Calculated properties

compound & case & theory & remark & quadrupole coupling C_Q of ¹⁷O [MHz] \\
\hline
amorphous oxide with a metal composition of In:Ga:Zn = 1:4:1 & O atom (bonded to 2 In and 1 Ga; 3.48 Å from the defect) at an O vacancy (charge 0; the missing O was bonded to 2 Ga and 1 Zn; nearest metals Ga at 1.5 Å, Ga at 1.6 Å, Zn at 2.2 Å, Zn at 3.6 Å and Zn at 3.6 Å) & HSE06 on r2SCAN geometries & such values missed their lab check; a learned potential made the glass & 5.73 \\